C₂HfNb₂ (Immm, no. 71), bromine dissolved at low concentration by r2SCAN → enthalpy of solution of Br substituting for C 3.51 eV, enthalpy of solution of Br substituting for C at the solubility limit 5.55 eV, ΔV per Br-for-C substitution 13.7 Å^3